## PdAg6F12 (R-3)
r2SCAN results
u_rms,∥c(Ag, 298 K): 0.123 Å
rms vibrational amplitude of silver in a direction perpendicular to c at 298 K: 0.141 Å
u_rms,∥c(Pd, 298 K): 0.102 Å
rms vibrational amplitude of palladium in a direction perpendicular to c at 298 K: 0.112 Å
u_rms,∥c(F, 298 K): 0.171 Å
rms vibrational amplitude of fluorine in a direction perpendicular to c at 298 K: 0.168 Å

## alpha-moly disilicide (I4/mmm)
r2SCAN results
u_rms,∥c(Mo, 298 K): 0.043 Å
rms vibrational amplitude of molybdenum in a direction perpendicular to c at 298 K: 0.044 Å
u_rms,∥c(Si, 298 K): 0.055 Å
rms vibrational amplitude of silicon in a direction perpendicular to c at 298 K: 0.062 Å

## Na2AlO4H4Cl (P4/nmm)
r2SCAN results
u_rms,∥c(Na, 298 K): 0.132 Å
rms vibrational amplitude of sodium in a direction perpendicular to c at 298 K: 0.139 Å
u_rms,∥c(Al, 298 K): 0.100 Å
rms vibrational amplitude of aluminum in a direction perpendicular to c at 298 K: 0.104 Å
u_rms,∥c(O, 298 K): 0.121 Å
rms vibrational amplitude of oxygen in a direction perpendicular to c at 298 K: 0.125 Å

## Pr3Si2S8I (C2/c)
r2SCAN results
rms displacement of Pr along the a axis at 298 K: 0.096 Å
b-axis RMS displacement of Pr at 298 K: 0.095 Å
u_rms,∥c(Pr, 298 K): 0.099 Å
rms displacement of Si along the a axis at 298 K: 0.093 Å
b-axis RMS displacement of Si at 298 K: 0.091 Å
u_rms,∥c(Si, 298 K): 0.083 Å

## AsPO5 (P212121)
r2SCAN results
rms displacement of As along the a axis at 298 K: 0.050 Å
b-axis RMS displacement of As at 298 K: 0.057 Å
u_rms,∥c(As, 298 K): 0.055 Å
rms displacement of P along the a axis at 298 K: 0.054 Å
b-axis RMS displacement of P at 298 K: 0.060 Å
u_rms,∥c(P, 298 K): 0.059 Å

## PtCuY2Ba2O8 (Pnma)
r2SCAN results
rms displacement of Ba along the a axis at 298 K: 0.086 Å
b-axis RMS displacement of Ba at 298 K: 0.078 Å
u_rms,∥c(Ba, 298 K): 0.086 Å
rms displacement of Y along the a axis at 298 K: 0.064 Å
b-axis RMS displacement of Y at 298 K: 0.060 Å
u_rms,∥c(Y, 298 K): 0.063 Å

## InY2SbO7 (Imma)
r2SCAN results
rms displacement of Y along the a axis at 298 K: 0.084 Å
b-axis RMS displacement of Y at 298 K: 0.070 Å
u_rms,∥c(Y, 298 K): 0.084 Å
rms displacement of In along the a axis at 298 K: 0.062 Å
b-axis RMS displacement of In at 298 K: 0.058 Å
u_rms,∥c(In, 298 K): 0.060 Å

## Mn3Sb4N4H10O2S8 (P-1)
r²SCAN+rVV10 results
rms displacement of H along the a axis at 298 K: 0.203 Å
b-axis RMS displacement of H at 298 K: 0.182 Å
u_rms,∥c(H, 298 K): 0.220 Å
rms displacement of S along the a axis at 298 K: 0.127 Å
b-axis RMS displacement of S at 298 K: 0.123 Å
u_rms,∥c(S, 298 K): 0.124 Å

## WRbCsS4 (P21/m)
r²SCAN+rVV10 results
rms displacement of Cs along the a axis at 298 K: 0.199 Å
b-axis RMS displacement of Cs at 298 K: 0.160 Å
u_rms,∥c(Cs, 298 K): 0.152 Å
rms displacement of Rb along the a axis at 298 K: 0.142 Å
b-axis RMS displacement of Rb at 298 K: 0.186 Å
u_rms,∥c(Rb, 298 K): 0.167 Å

## YCu3S3 (P-31m)
r2SCAN results
u_rms,∥c(Y, 298 K): 0.083 Å
rms vibrational amplitude of yttrium in a direction perpendicular to c at 298 K: 0.082 Å
u_rms,∥c(Cu, 298 K): 0.125 Å
rms vibrational amplitude of copper in a direction perpendicular to c at 298 K: 0.121 Å
u_rms,∥c(S, 298 K): 0.090 Å
rms vibrational amplitude of sulfur in a direction perpendicular to c at 298 K: 0.087 Å

## BaAs2O6 (P63/mcm)
r2SCAN results
u_rms,∥c(Ba, 298 K): 0.071 Å
rms vibrational amplitude of barium in a direction perpendicular to c at 298 K: 0.087 Å
u_rms,∥c(As, 298 K): 0.074 Å
rms vibrational amplitude of arsenic in a direction perpendicular to c at 298 K: 0.058 Å
u_rms,∥c(O, 298 K): 0.086 Å
rms vibrational amplitude of oxygen in a direction perpendicular to c at 298 K: 0.078 Å

## LuCs2F5 (C2/m)
r2SCAN results
rms displacement of Cs along the a axis at 298 K: 0.131 Å
b-axis RMS displacement of Cs at 298 K: 0.141 Å
u_rms,∥c(Cs, 298 K): 0.140 Å
rms displacement of Lu along the a axis at 298 K: 0.108 Å
b-axis RMS displacement of Lu at 298 K: 0.099 Å
u_rms,∥c(Lu, 298 K): 0.101 Å

## wolframite-type gallium orthotantalate
r2SCAN results
rms displacement of O along the a axis at 298 K: 0.069 Å
b-axis RMS displacement of O at 298 K: 0.070 Å
u_rms,∥c(O, 298 K): 0.067 Å

## AlCa2SbO6 (P21/c)
r2SCAN results
rms displacement of Sb along the a axis at 298 K: 0.049 Å
b-axis RMS displacement of Sb at 298 K: 0.048 Å
u_rms,∥c(Sb, 298 K): 0.049 Å
rms displacement of O along the a axis at 298 K: 0.073 Å
b-axis RMS displacement of O at 298 K: 0.076 Å
u_rms,∥c(O, 298 K): 0.074 Å

## CdZnTeSe (I212121)
r²SCAN+rVV10 results
rms displacement of Cd along the a axis at 298 K: 0.138 Å
b-axis RMS displacement of Cd at 298 K: 0.139 Å
u_rms,∥c(Cd, 298 K): 0.143 Å
rms displacement of Zn along the a axis at 298 K: 0.130 Å
b-axis RMS displacement of Zn at 298 K: 0.130 Å
u_rms,∥c(Zn, 298 K): 0.126 Å

## HgSrGeSe4 (Ama2)
r²SCAN+rVV10 results
rms displacement of Ge along the a axis at 298 K: 0.117 Å
b-axis RMS displacement of Ge at 298 K: 0.106 Å
u_rms,∥c(Ge, 298 K): 0.098 Å
rms displacement of Se along the a axis at 298 K: 0.120 Å
b-axis RMS displacement of Se at 298 K: 0.120 Å
u_rms,∥c(Se, 298 K): 0.121 Å

## h-indium manganite (P63cm)
r²SCAN+U results
u_rms,∥c(Mn, 298 K): 0.056 Å
rms vibrational amplitude of manganese in a direction perpendicular to c at 298 K: 0.074 Å
u_rms,∥c(In, 298 K): 0.081 Å
rms vibrational amplitude of indium in a direction perpendicular to c at 298 K: 0.061 Å
u_rms,∥c(O, 298 K): 0.077 Å
rms vibrational amplitude of oxygen in a direction perpendicular to c at 298 K: 0.078 Å

## IrSbS4 (C2/m)
r²SCAN+rVV10 results
rms displacement of Ir along the a axis at 298 K: 0.083 Å
b-axis RMS displacement of Ir at 298 K: 0.056 Å
u_rms,∥c(Ir, 298 K): 0.058 Å
rms displacement of Sb along the a axis at 298 K: 0.096 Å
b-axis RMS displacement of Sb at 298 K: 0.066 Å
u_rms,∥c(Sb, 298 K): 0.066 Å

## europium(III) vanadate (EuVO4) (I41/amd)
r2SCAN results
u_rms,∥c(Eu, 298 K): 0.072 Å
rms vibrational amplitude of europium in a direction perpendicular to c at 298 K: 0.076 Å
u_rms,∥c(V, 298 K): 0.065 Å
rms vibrational amplitude of vanadium in a direction perpendicular to c at 298 K: 0.076 Å
u_rms,∥c(O, 298 K): 0.092 Å
rms vibrational amplitude of oxygen in a direction perpendicular to c at 298 K: 0.107 Å

## Na3Tl3CaI8 (R-3m)
r²SCAN+rVV10 results
u_rms,∥c(I, 298 K): 0.171 Å
rms vibrational amplitude of iodine in a direction perpendicular to c at 298 K: 0.168 Å

## elemental silicon clathrate IV
r2SCAN results
u_rms,∥c(Si, 298 K): 0.079 Å
rms vibrational amplitude of silicon in a direction perpendicular to c at 298 K: 0.079 Å

## KZn4B3O9 (P2/c)
r2SCAN results
rms displacement of K along the a axis at 298 K: 0.214 Å
b-axis RMS displacement of K at 298 K: 0.205 Å
u_rms,∥c(K, 298 K): 0.167 Å
rms displacement of Zn along the a axis at 298 K: 0.110 Å
b-axis RMS displacement of Zn at 298 K: 0.090 Å
u_rms,∥c(Zn, 298 K): 0.114 Å

## olivine CoMgSiO4
r²SCAN+U results
rms displacement of Si along the a axis at 298 K: 0.063 Å
b-axis RMS displacement of Si at 298 K: 0.063 Å
u_rms,∥c(Si, 298 K): 0.054 Å
rms displacement of O along the a axis at 298 K: 0.077 Å
b-axis RMS displacement of O at 298 K: 0.075 Å
u_rms,∥c(O, 298 K): 0.068 Å

## W2ScAgO8 (C2/c)
r2SCAN results
rms displacement of W along the a axis at 298 K: 0.076 Å
b-axis RMS displacement of W at 298 K: 0.075 Å
u_rms,∥c(W, 298 K): 0.060 Å
rms displacement of O along the a axis at 298 K: 0.090 Å
b-axis RMS displacement of O at 298 K: 0.096 Å
u_rms,∥c(O, 298 K): 0.086 Å

## YB2C2 (P4/mbm)
r2SCAN results
u_rms,∥c(Y, 298 K): 0.063 Å
rms vibrational amplitude of yttrium in a direction perpendicular to c at 298 K: 0.063 Å
u_rms,∥c(B, 298 K): 0.080 Å
rms vibrational amplitude of boron in a direction perpendicular to c at 298 K: 0.055 Å
u_rms,∥c(C, 298 K): 0.081 Å
rms vibrational amplitude of carbon in a direction perpendicular to c at 298 K: 0.054 Å

## cadmium manganite (CdMn2O4) (I41/amd)
r²SCAN+U results
u_rms,∥c(Cd, 298 K): 0.080 Å
rms vibrational amplitude of cadmium in a direction perpendicular to c at 298 K: 0.088 Å
u_rms,∥c(Mn, 298 K): 0.086 Å
rms vibrational amplitude of manganese in a direction perpendicular to c at 298 K: 0.069 Å
u_rms,∥c(O, 298 K): 0.094 Å
rms vibrational amplitude of oxygen in a direction perpendicular to c at 298 K: 0.078 Å

## ZrSr2O4 (Pbam)
r2SCAN results
rms displacement of Sr along the a axis at 298 K: 0.071 Å
b-axis RMS displacement of Sr at 298 K: 0.086 Å
u_rms,∥c(Sr, 298 K): 0.068 Å
rms displacement of Zr along the a axis at 298 K: 0.073 Å
b-axis RMS displacement of Zr at 298 K: 0.062 Å
u_rms,∥c(Zr, 298 K): 0.066 Å

## LaCaPS (R3m)
r²SCAN+rVV10 results
u_rms,∥c(S, 298 K): 0.089 Å
rms vibrational amplitude of sulfur in a direction perpendicular to c at 298 K: 0.091 Å

## In2BaSe2S2 (Cccm)
r²SCAN+rVV10 results
rms displacement of Ba along the a axis at 298 K: 0.134 Å
b-axis RMS displacement of Ba at 298 K: 0.108 Å
u_rms,∥c(Ba, 298 K): 0.112 Å
rms displacement of In along the a axis at 298 K: 0.093 Å
b-axis RMS displacement of In at 298 K: 0.134 Å
u_rms,∥c(In, 298 K): 0.132 Å

## C3S (Ca3SiO5) (P63mc)
r2SCAN results
u_rms,∥c(Ca, 298 K): 0.086 Å
rms vibrational amplitude of calcium in a direction perpendicular to c at 298 K: 0.076 Å
u_rms,∥c(Si, 298 K): 0.078 Å
rms vibrational amplitude of silicon in a direction perpendicular to c at 298 K: 0.061 Å
u_rms,∥c(O, 298 K): 0.103 Å
rms vibrational amplitude of oxygen in a direction perpendicular to c at 298 K: 0.086 Å

## manganese disulphide (MnS2) (P-3m1)
r²SCAN+rVV10 results
u_rms,∥c(Mn, 298 K): 0.100 Å
rms vibrational amplitude of manganese in a direction perpendicular to c at 298 K: 0.078 Å
u_rms,∥c(S, 298 K): 0.098 Å
rms vibrational amplitude of sulfur in a direction perpendicular to c at 298 K: 0.084 Å

## RhLaGe2 (Cmcm)
r2SCAN results
rms displacement of Ge along the a axis at 298 K: 0.105 Å
b-axis RMS displacement of Ge at 298 K: 0.081 Å
u_rms,∥c(Ge, 298 K): 0.087 Å